First-principles data

| Crystal | Symmetry | Case | Method | Remark | Formation energy [eV] |
|---|---|---|---|---|---|
| rutile-type silicon dioxide | - | neutral missing oxygen atom (v_O), 24-atom simulation cell, Si-rich chemical potentials | PET-OMat-S (machine-learned potential) | - | 2.45 |
| rhombohedral NbMoAl₁₀ | R-3 | neutral molybdenum-on-niobium antisite (Mo_Nb), supercell size: 48 atoms, reference: pure elements | rev-vdW-DF2 | doubtful: it includes the strain energy of another functional's geometry | -0.05 |
| monoclinic Li₂CdSiO₄ | C2/m | neutral missing oxygen atom (v_O) (5-fold site), 24-atom supercell, -2.4% in-plane biaxial strain, (001)-oriented in the ordered crystal's frame, pure-element reservoirs | PBE+D3(BJ) | - | 5.34 |
| monoclinic GeSi₂N₄ | Cc | neutral missing germanium atom (v_Ge), supercell size: 28 atoms, reference: pure elements | PBE | doubtful: it includes the strain energy of another functional's geometry | 7.28 |
| monoclinic SnBiSbTe₄ | C2/m | neutral tellurium-on-tin antisite (Te_Sn), supercell size: 42 atoms, reference: pure elements | LDA | doubtful: it includes the strain energy of another functional's geometry | 1.13 |
| trigonal Sr₂CaF₆ | P-3m1 | neutral copper at an interstitial site (Cuᵢ), supercell size: 36 atoms, reference: pure elements | LDA | - | 4.99 |
| Sn3SiC4 | P-43m | neutral Si vacancy, 32-atom cell, from the pure elements | r²SCAN+D3(BJ) | doubtful: it includes the strain energy of another functional's geometry | 7.93 |
| NbWMo2S8 | P3m1 | neutral S vacancy (site 4 of 8), 36-atom cell, from the pure elements | PBE+D3(BJ) | - | 2.84 |